Compound & Symmetry & Case & Theory & Result \\
\hline
Mg2CdZnTe4 & P1 & neutral Mg-on-Zn antisite (site 2 of 2), 32-atom cell, from the pure elements & MACE-MPA-0+D3(BJ) (machine-learned potential) & defect formation energy -0.9 eV \\
NbW2CN2 & C2 & (100) surface, 9.1 Å film & r²SCAN & electron work function 3.5 eV \\
Au2InGa2 & P63/mmc & neutral Au-on-In antisite defect, supercell of 30 atoms & r²SCAN & average outward displacement of the defect's nearest neighbors -0.013 Å; largest displacement of a host atom 0.033 Å \\
Pt2Te3 & C2/m & neutral Te-on-Pt antisite (next to 3 Pt and 3 Te), 30-atom cell & PBE+D3(BJ) & near-Fermi-level density of states (DOS, window half-width ≈ 0.4 eV) 0.403 states/eV per atom \\